Calculated properties

DFT (PBEsol) run on P42/nmc tetragonal HfO2 containing 37.5% cerium on the metal sites, zero stress, one Hf20Ce12O64 special quasirandom structure (SQS) (remark: not checked against measurements; the tetragonal cell is distorted, and is tetragonal only on average) finished: mean optical permittivity = 6.21
r2SCAN meta-GGA run on Sn-doped Σ5 (001) twist grain boundary in bcc Mo, 1 solute atom per 0.99 nm² (remark: this method missed its lab check) finished: segregation energy from a substitutional site in bulk Mo (negative if bound) (most stable site) = -0.72 eV
r²SCAN+rVV10 run on a-SiO2 slab with 4.1 surface OH per nm², (2,4-dimethylpentadienyl)(ethylcyclopentadienyl)ruthenium adsorbed on a full inhibitor layer of bis(dimethylamino)dimethylsilane (bound by SiMe2(NMe2)2 + H* → SiC4H12N* + C2H7N; 2.1 per nm²), less one molecule per cell,, 1.45 nm² of surface per supercell (remark: not checked against measurements; one patch of a glass that a learned potential made; the reference layer relaxed to a lower form; the slab has a lower form) finished: molecular adsorption energy (negative if bound) = -0.88 eV
B2GP-PLYP-D3(BJ)//ωB97X-D3(BJ) run on gaseous CBrI, name: bromoiodomethylene (remark: not checked against measurements) finished: vertical electron affinity = 1.74 eV, adiabatic electron affinity = 2.10 eV, anion vertical detachment energy = 2.31 eV
ωB97M-V//ωB97X-D3(BJ) run on gas-phase dissociation GaMeCl⁻ → GaCl + CH3⁻ (remark: not checked against measurements) finished: dissociation energy at 0 K = 2.66 eV
r²SCAN on r²SCAN+rVV10 geometries run on a free-standing (001) film of 4 cation layers cut from polar orthorhombic (Pca21) ZrO2, polar axis c, with 2 H2O taken up on each face per 27 Å² cell, faces named by its polarization as cut (remark: the same calculation in r2SCAN+rVV10 missed its lab check; the film left that phase as it relaxed, and what it became depends on the search; rough, as the bare film leaves this phase) finished: energy change from the bare film (per H2O taken up, negative if favorable) = -1.379 eV
r²SCAN+rVV10 run on fluorinated m-HfO2(-111) (18.3 F/nm²) with adsorbed COS, molecular adsorption, coverage 0.76 nm⁻² (remark: the surface is metastable, as it has a lower form; a bond of the surface opens) finished: deformation energy of the surface = 0.27 eV, deformation energy of the adsorbate = 0.02 eV, interaction energy of the deformed adsorbate and surface = -0.74 eV, nonlocal dispersion term of the adsorption energy = -0.24 eV, zero-point energy change on adsorption = 0.03 eV, highest harmonic wavenumber of the adsorbate = 2058 cm-1
RPBE on rescaled PBEsol geometries run on Co (P63/mmc), open step along [1-100] on the (0001) surface, unreconstructed, one layer high, from the vicinal (11-26) surface with terraces 3.7 Å wide, mean of two alternating steps (remark: the same calculation in r2SCAN+rVV10 missed its lab check) finished: step formation energy per period = 740 meV, step formation energy per length = 169.8 meV/Å
LDA on r²SCAN+rVV10 geometries run on w-Al0.833Mg0.083Zr0.083N with a 180° domain wall on (11-20), a-plane (armchair) inversion domain boundary, one random occupation of 240 lattice sites (remark: not checked against measurements) finished: wall energy = 264 mJ/m², mean barrier for the wall to move one step, held flat = 219 mJ/m²
r²SCAN+rVV10 run on SiH4 adsorbed on the hydroxylated (1-102) surface of α-Al2O3 carrying 4.1 terminal and 4.1 bridging OH per nm², molecular adsorption, coverage 0.82 nm⁻² finished: deformation energy of the surface = 0.12 eV, deformation energy of the adsorbate = 0.02 eV, interaction energy of the deformed adsorbate and surface = -0.68 eV, nonlocal dispersion term of the adsorption energy = -0.21 eV, zero-point energy change on adsorption = 0.09 eV, highest harmonic wavenumber of the adsorbate = 2269 cm-1
RPBE//r²SCAN+rVV10 run on initially bare NiSi(010), in the setting Pnma, whose b is the shortest axis, after adsorbing 14.2 H per nm², removal of one surface atom as Ni(g), 1.13 nm² cell (remark: not checked against measurements; a rebuilt layer, which a real surface needn't reach; an upper bound; the starting surface has a lower form) finished: removal energy (at the easiest site found, with any ligands taken from the surface) = 5.17 eV
B2GP-PLYP-D3(BJ)//ωB97X-D3(BJ) run on gas-phase dissociative ionization e⁻ + IrCp(C2H4)(CO) → IrCp(CO)⁺ + C2H4 + 2 e⁻ (remark: not checked against measurements) finished: thermochemical threshold energy at 0 K = 9.77 eV